Calculated properties

Within r2SCAN-D4/SMD//B3LYP-D4, the Si–Si bond-breaking reaction of NH4⁺/F⁻ with Si(SiH3)(OH)2-SiH3, a cluster model for silicon, in water (3 extra explicit H2O, [preassociated etchant] = 1 M, associative mechanism) (remark: this method missed its lab check; the change with temperature is unreliable) is found to have a per-bond log10 TST rate (rate in s⁻¹) for 1 M preassociated etchant at T = 80 °C of 4.7.
Within r2SCAN-D4/SMD//B3LYP-D4, the aqueous cleavage of the Si-O bond of Si(OH)2-O in the ring Si(OH)2O(SiH2O)3 (a cluster model of SiO2) by OH⁻ (associative attack at 1 molar etchant, with 3 more water molecules included explicitly) (remark: this method missed its lab check; the change with temperature is unreliable) is found to have a decadic logarithm of the Eyring–Polanyi rate per bond in s⁻¹ at 80 °C with etchant at 1 mol dm⁻³ of 3.0.